Simulation summary

Calculations on Ni2ZnGe (Fm-3m) with r2SCAN yield a current spin polarization P (majority minus minority) of 0.0 %, a smallest principal value of the plasma frequency tensor of 6.94 eV, a largest plasma energy ħω_p along any direction of 6.94 eV, a ρλ product of 7.2 10⁻¹⁶ Ω m², a (ρλ)_min (best transport axis) of 7.2 10⁻¹⁶ Ω m² and a resistivity × electron MFP, worst axis of 7.2 10⁻¹⁶ Ω m².
With r2SCAN, we obtain for Li<sub>3</sub>PtH<sub>4</sub> (P-3m1) a net spin moment of 0.00 μB/atom.
Calculations on Li2AuZn (F-43m) with PBEsol yield a resistivity ρ at 300 K of 9.2 μΩ·cm.
With r2SCAN+rVV10, we obtain for PtGa<sub>4</sub>Ge<sub>3</sub>Te<sub>6</sub> (P-3m1) (temperature: 300) a mean κ<sub>lat</sub> at 300 K with no phonon–isotope scattering (r2SCAN phonon BTE) of 11.88 W/m·K, a 4ph scattering rate Γ<sub>4ph</sub> normalised by the total rate for heat-carrying modes at 300 K (BTE with r2SCAN force constants) of 8 % and a thermal-conductivity-weighted median phonon mean free path at 300 K from r2SCAN BTE calculations of 71.7 nm.
With PBEsol, we obtain for KI5O13 (C2) a crystallographic density D<sub>x</sub> of 4.66 g/cc.
With at 0 K, PBEsol, we obtain for Ca<sub>3</sub>Y(BO<sub>3</sub>)<sub>3</sub> (Cm) a max. clamped EO coefficient r<sub>ij</sub> of 6.58 pm/V, a max. n³r^S of 35.3 pm/V and a maximum clamped EO figure of merit n³r/ε<sub>r</sub> (ε<sub>r</sub> in the field direction) of 1.78 pm/V.
With r2SCAN+D4, we obtain for IClO<sub>4</sub> (C2/c) a V/N of 19.2 Å3/atom.
Calculations on stannite Cu<sub>2</sub>HgGeS<sub>4</sub> (I-42m) with r2SCAN+rVV10 yield a lowest optical phonon frequency at Γ of 42 cm⁻¹ and a maximum zone-center phonon frequency with LO-TO splitting of 388 cm⁻¹.
With r2SCAN, we obtain for Mg<sub>11</sub>Cu<sub>8</sub>Sn<sub>5</sub>Sb<sub>6</sub> (C2) a net spin moment of 0.00 μB/atom.
With r2SCAN, we obtain for Ba2BiSbO6 (R-3) a conduction-band effective mass of 0.38 mₑ.
Calculations on InTiS2 (R-3m) with r2SCAN yield a crystallographic density D<sub>x</sub> of 4.41 g/cc, an energy relative to competing phases of 19 meV atom⁻¹, an E<sub>coh</sub> per atom of 4.43 eV atom⁻¹ and a density of states at the Fermi level of 0.53 per eV per atom.
Calculations on Re<sub>4</sub>OsAl<sub>4</sub> (I4/mmm) with r2SCAN yield a net spin moment of 0.00 μB/atom.